When SiC (phase not stated) is measured, the band gap is 3.3 eV. According to PBE+D3, 27R-silicon carbide (space group R3m) has a theoretical band gap of 2.09 eV.
At the PBE+D3(BJ) level, ordered HfS0.5SeTe0.5 (space group P3m1) (-2.4% (0001) biaxial strain) shows a theoretical band gap of 0.00 eV.
According to revPBE, HfNbO4 (space group I41/amd) has a theoretical band gap of 0.00 eV.
According to PBE, B2AlN3 (space group R3) has a theoretical band gap of 4.95 eV.